First-principles data

[PBEsol+DMFT] CoNiInSb (Pmn21): largest long-lived d-shell local moment in the paramagnetic state = 0.201 Bohr magnetons, largest instantaneous d-shell magnetic moment = 1.398 Bohr magnetons, quasiparticle mass enhancement factor m*/mb = 1.372
[PBEsol+DMFT] Cr3N (P6322): largest long-lived d-shell local moment in the paramagnetic state = 0.365 Bohr magnetons, largest instantaneous d-shell magnetic moment = 2.047 Bohr magnetons, quasiparticle mass enhancement factor m*/mb = 1.462
[PBEsol+DMFT] MnCoNi2 (P4/mmm): largest long-lived d-shell local moment in the paramagnetic state = 2.968 Bohr magnetons, largest instantaneous d-shell magnetic moment = 3.287 Bohr magnetons
[PBEsol+DMFT] TiW2N (P4/nmm): largest long-lived d-shell local moment in the paramagnetic state = 0.053 Bohr magnetons, largest instantaneous d-shell magnetic moment = 1.484 Bohr magnetons, quasiparticle mass enhancement factor m*/mb = 1.050
[PBEsol+DMFT] TaTiSi4 (F222), 1 + 1 superlattice: largest long-lived d-shell local moment in the paramagnetic state = 0.060 Bohr magnetons, largest instantaneous d-shell magnetic moment = 1.626 Bohr magnetons, quasiparticle mass enhancement factor m*/mb = 1.046
[PBEsol+DMFT] Co2HfSi2 (I4/mmm): largest long-lived d-shell local moment in the paramagnetic state = 0.113 Bohr magnetons, largest instantaneous d-shell magnetic moment = 1.347 Bohr magnetons, quasiparticle mass enhancement factor m*/mb = 1.238
[PBEsol+DMFT] TiN (P-62m): largest long-lived d-shell local moment in the paramagnetic state = 0.189 Bohr magnetons, largest instantaneous d-shell magnetic moment = 1.458 Bohr magnetons, quasiparticle mass enhancement factor m*/mb = 1.189
[PBEsol+DMFT] Cr2B3 (Cmcm): largest long-lived d-shell local moment in the paramagnetic state = 0.342 Bohr magnetons, largest instantaneous d-shell magnetic moment = 1.911 Bohr magnetons, quasiparticle mass enhancement factor m*/mb = 1.305
[PBEsol+DMFT] Ta2NbW3 (R-3m): largest long-lived d-shell local moment in the paramagnetic state = 0.060 Bohr magnetons, largest instantaneous d-shell magnetic moment = 1.712 Bohr magnetons, quasiparticle mass enhancement factor m*/mb = 1.013
[PBEsol+DMFT] MnRuP4 (P2/m): largest long-lived d-shell local moment in the paramagnetic state = 1.101 Bohr magnetons, largest instantaneous d-shell magnetic moment = 2.060 Bohr magnetons, quasiparticle mass enhancement factor m*/mb = 2.298
[PBEsol+DMFT] Rh2AlGa (R-3m), 2 + 2 superlattice: largest long-lived d-shell local moment in the paramagnetic state = 0.057 Bohr magnetons, largest instantaneous d-shell magnetic moment = 1.156 Bohr magnetons, quasiparticle mass enhancement factor m*/mb = 1.084
[PBEsol+DMFT] FeCo4 (I4/m): largest long-lived d-shell local moment in the paramagnetic state = 1.598 Bohr magnetons, largest instantaneous d-shell magnetic moment = 2.290 Bohr magnetons, quasiparticle mass enhancement factor m*/mb = 2.352
[PBEsol+DMFT] FeCo2Al (Fm-3m): largest long-lived d-shell local moment in the paramagnetic state = 2.563 Bohr magnetons, largest instantaneous d-shell magnetic moment = 2.776 Bohr magnetons
[PBEsol+DMFT] SrCaNb2O6 (P4/mmm), 2 + 2 superlattice: largest long-lived d-shell local moment in the paramagnetic state = 0.188 Bohr magnetons, largest instantaneous d-shell magnetic moment = 1.500 Bohr magnetons, quasiparticle mass enhancement factor m*/mb = 1.213
[PBEsol+DMFT] MoPd2 (I4/mmm): largest long-lived d-shell local moment in the paramagnetic state = 0.118 Bohr magnetons, largest instantaneous d-shell magnetic moment = 1.809 Bohr magnetons, quasiparticle mass enhancement factor m*/mb = 1.129
[PBEsol+DMFT] La2ZrTiSi2 (P-4m2): largest long-lived d-shell local moment in the paramagnetic state = 0.409 Bohr magnetons, largest instantaneous d-shell magnetic moment = 1.657 Bohr magnetons, quasiparticle mass enhancement factor m*/mb = 1.119
[PBEsol+DMFT] TiCoNiAl2 (Pm), 1 + 1 superlattice: largest long-lived d-shell local moment in the paramagnetic state = 0.460 Bohr magnetons, largest instantaneous d-shell magnetic moment = 1.655 Bohr magnetons, quasiparticle mass enhancement factor m*/mb = 1.496
[PBEsol+DMFT] Hf2ZrTiN2 (P2/m), 2 + 2 superlattice: largest long-lived d-shell local moment in the paramagnetic state = 0.142 Bohr magnetons, largest instantaneous d-shell magnetic moment = 1.488 Bohr magnetons, quasiparticle mass enhancement factor m*/mb = 1.060
[PBEsol+DMFT] Nb2SiC (P63/mmc): largest long-lived d-shell local moment in the paramagnetic state = 0.000 Bohr magnetons, largest instantaneous d-shell magnetic moment = 1.686 Bohr magnetons, quasiparticle mass enhancement factor m*/mb = 1.058
[PBEsol+DMFT] Cu3FeSe2S2 (P-42m), 2 + 2 superlattice: largest long-lived d-shell local moment in the paramagnetic state = 2.366 Bohr magnetons, largest instantaneous d-shell magnetic moment = 2.698 Bohr magnetons
[PBEsol+DMFT] MoWFe2Pt4 (P4/mmm), 2 + 2 superlattice: largest long-lived d-shell local moment in the paramagnetic state = 2.608 Bohr magnetons, largest instantaneous d-shell magnetic moment = 2.812 Bohr magnetons
[PBEsol+DMFT] VGe2 (I4/mmm): largest long-lived d-shell local moment in the paramagnetic state = 0.206 Bohr magnetons, largest instantaneous d-shell magnetic moment = 1.903 Bohr magnetons, quasiparticle mass enhancement factor m*/mb = 1.252
[PBEsol+DMFT] ScTiAu2 (Pmm2), 3 + 3 superlattice: largest long-lived d-shell local moment in the paramagnetic state = 0.625 Bohr magnetons, largest instantaneous d-shell magnetic moment = 1.754 Bohr magnetons, quasiparticle mass enhancement factor m*/mb = 1.429
[PBEsol+DMFT] Be8CoIrAl2 (P-4m2), 1 + 1 superlattice: largest long-lived d-shell local moment in the paramagnetic state = 0.033 Bohr magnetons, largest instantaneous d-shell magnetic moment = 1.295 Bohr magnetons
[PBEsol+DMFT] LiPdAu (Imma), 1 + 1 superlattice: largest long-lived d-shell local moment in the paramagnetic state = 0.019 Bohr magnetons, largest instantaneous d-shell magnetic moment = 0.567 Bohr magnetons, quasiparticle mass enhancement factor m*/mb = 1.020
[PBEsol+DMFT] Fe2PtNi3 (P4/mmm): largest long-lived d-shell local moment in the paramagnetic state = 2.343 Bohr magnetons, largest instantaneous d-shell magnetic moment = 2.656 Bohr magnetons
[PBEsol+DMFT] Fe6Al2N (P4/mmm): largest long-lived d-shell local moment in the paramagnetic state = 1.585 Bohr magnetons, largest instantaneous d-shell magnetic moment = 2.213 Bohr magnetons, quasiparticle mass enhancement factor m*/mb = 3.150
[PBEsol+DMFT] Na2TiCrSe4 (P2/m): largest long-lived d-shell local moment in the paramagnetic state = 3.518 Bohr magnetons, largest instantaneous d-shell magnetic moment = 3.696 Bohr magnetons
[PBEsol+DMFT] ZrNi2Si2 (I4/mmm): largest long-lived d-shell local moment in the paramagnetic state = 0.057 Bohr magnetons, largest instantaneous d-shell magnetic moment = 0.966 Bohr magnetons, quasiparticle mass enhancement factor m*/mb = 1.144
[PBEsol+DMFT] hexagonal NbB2: largest long-lived d-shell local moment in the paramagnetic state = 0.065 Bohr magnetons, largest instantaneous d-shell magnetic moment = 1.678 Bohr magnetons, quasiparticle mass enhancement factor m*/mb = 1.063
[PBEsol+DMFT] NbIrSi (F-43m): largest long-lived d-shell local moment in the paramagnetic state = 0.047 Bohr magnetons, largest instantaneous d-shell magnetic moment = 1.682 Bohr magnetons
[PBEsol+DMFT] TiTaMoCo (Imm2): largest long-lived d-shell local moment in the paramagnetic state = 0.358 Bohr magnetons, largest instantaneous d-shell magnetic moment = 1.727 Bohr magnetons, quasiparticle mass enhancement factor m*/mb = 1.327